Calculations on a single Na adatom on Si(100)-(2×1), with one OH and one H on each dimer, and every OH on the same side of the row with r²SCAN+rVV10 (remark: may depend on the cell and k-mesh) yield an adatom–O bond length (shortest) at the lowest-barrier diffusion transition state of 2.24 Å, an adatom z coordinate at the saddle point of the easiest hop, with the clean surface's topmost atom at z = 0 of -1.28 Å, a Bader charge at the saddle point of the lowest-barrier hop of 0.89 e and an unsigned Hirshfeld spin moment of the adatom in the transition state for the easiest hop of 0.00 μB.

Calculations on a single Hf adatom on bare α-Al2O3(0001) with r²SCAN+rVV10 yield an adatom–O bond length (shortest) at the lowest-barrier diffusion transition state of 1.99 Å, an adatom z coordinate at the saddle point of the easiest hop, with the clean surface's topmost atom at z = 0 of 1.55 Å, a Bader charge at the saddle point of the lowest-barrier hop of 0.83 e and an unsigned Hirshfeld spin moment of the adatom in the transition state for the easiest hop of 0.61 μB.

Calculations on In adatom on clean anatase-TiO$_{2}$(101), single-adatom limit with r²SCAN+rVV10 yield a nearest-neighbor O distance at the lowest-energy site of 2.33 Å, a Δz from the clean surface's topmost atom, at the most stable binding site of 1.33 Å, a Bader charge in the ground-state adsorption site of 0.81 e and a Hirshfeld spin moment (absolute value) of the adsorbed atom at its global-minimum adsorption site of 0.00 μB.